Simulation summary

We ran HISS on a Si vacancy near the SiO2/Si0.5Ge0.5(001) interface (Si0.5Ge0.5 strained to Si) (0.9 Å into the Si0.5Ge0.5 from interface 1, at a site bonded to 1 Ge + 2 O + 1 Si) (remark: one site in one model; one charge is only metastable; the defect moves or rebonds away from this site; the same calculation in HSE06 missed its lab check) and found that its -1/-2 CTL relative to the Si0.5Ge0.5 VBM is 2.21 eV.
When V_Si near the interface of a pseudomorphic Si0.5Ge0.5 epilayer on Si(001) (site with 4 bonded Si neighbours, 4.8 Å into Si from interface 1) is calculated with hybrid DFT (HSE06) (remark: one site in one model; this method missed its lab check), the 0/-1 CTL relative to the Si0.5Ge0.5 VBM is 0.23 eV, the energy from the 0/-1 defect transition level up to the Si0.5Ge0.5 CBM is 0.50 eV, the (0/-1) charge transition level above the Si VBM is 0.74 eV, the depth of the (0/-1) transition level below the Si conduction band edge is 0.38 eV, the -1/-2 CTL relative to the Si0.5Ge0.5 VBM is 0.32 eV and the energy from the -1/-2 defect transition level up to the Si0.5Ge0.5 CBM is 0.41 eV.